PBEsol gives Na3CuO2 (Ibam) a volume per atom of 13.6 Å3/atom.
SevenNet-l3i5 (machine-learned potential) gives Ni3 Pt1 Si2 Ti2 (Pm, #6) a K0 of 174 GPa.
r2SCAN+rVV10 predicts that Al4 Cu1 Ni3 (P4/mmm, #123) (+3% [001] uniaxial strain) has a calculated VBM–CBM gap of 0.00 eV.
PBE gives PbSnSeTe (P4/mmm) (-1.5% biaxial strain in the (001) plane) a volume per atom of 30.8 Å3/atom.